{"formula": "Si migration along the Σ5 (210)[001] symmetric tilt grain boundary in fcc Ir", "xc": "DFT-PBEsol", "remark": "the same calculation in r2SCAN missed its lab check", "energy of substitutional Si relative to the lowest-energy Si configuration there [eV]": 0.00, "relative energy of the substitutional Si–vacancy pair on Ir sites, referenced to the most stable Si state there [eV]": 1.37, "relative stability of the Si interstitial/interstitialcy (energy above the lowest-energy Si state there) [eV]": 0.46}
{"formula": "grain-boundary diffusion of Si along the (20-21)[1-210] symmetric tilt boundary of hcp Ru", "xc": "DFT (r2SCAN)", "remark": "this method missed its lab check", "energy of substitutional Si relative to the lowest-energy Si configuration there [eV]": 0.00, "relative energy of the substitutional Si–vacancy pair on Ru sites, referenced to the most stable Si state there [eV]": 1.68}